{"formula": "As1 B1", "sg": "F-43m", "case": "(111)[11-2] shear with a fixed superimposed hydrostatic pressure of 8 GPa, other stresses relaxed to their hydrostatic values, stress and strain in excess of the hydrostatic preload", "xc": "DFT (PBEsol)", "remark": "not checked against measurements; another distortion may set in much earlier", "ideal shear strength (first peak of the true stress) [GPa]": 18.6, "engineering shear strain at the peak stress [%]": 45.5}
{"formula": "Al1 Ni1", "sg": "Pm-3m", "case": "under (112)[11-1] shear, all other stress components relaxed", "xc": "RPBE", "remark": "the same calculation in r2SCAN missed its lab check; in r2SCAN an instability sets in before the peak", "ideal shear strength (first peak of the true stress) [GPa]": 14.3}
{"formula": "Te1 Zn1", "sg": "F-43m", "case": "under (111)[11-2] shear, all other stress components relaxed", "xc": "RPBE", "remark": "the same calculation in r2SCAN missed its lab check; another distortion may set in much earlier", "ideal shear strength (first peak of the true stress) [GPa]": 3.50}
{"formula": "Al3 Ru2", "sg": "I4/mmm", "case": "Os2Al3 prototype, fully relaxed shear in the (010)[100] slip system", "xc": "RPBE", "remark": "the same calculation in r2SCAN missed its lab check; in r2SCAN an instability sets in before the peak", "ideal shear strength (first peak of the true stress) [GPa]": 23.6}
{"formula": "ZnSe", "sg": "F-43m", "case": "in shear on (111) along [1-10], other stresses relaxed", "xc": "DFT (PBEsol)", "remark": "the same calculation in r2SCAN missed its lab check", "ideal shear strength (first peak of the true stress) [GPa]": 4.65}
{"formula": "Ir1 O2", "sg": "P42/mnm", "case": "rutile-type, (001)[010] shear, all other stress components relaxed", "xc": "RPBE", "remark": "the same calculation in r2SCAN missed its lab check; the crystal gives way abruptly", "ideal shear strength (first peak of the true stress) [GPa]": 35.2}
{"formula": "TiSi2", "sg": "Cmcm", "case": "C49 structure, axes a < c < b, in shear on (001) along [100], other stresses relaxed", "xc": "DFT (r2SCAN)", "remark": "this method missed its lab check; in r2SCAN an instability sets in before the peak", "ideal shear strength (first peak of the true stress) [GPa]": 18.4, "ratio of the ideal strength to the shear modulus": 0.130}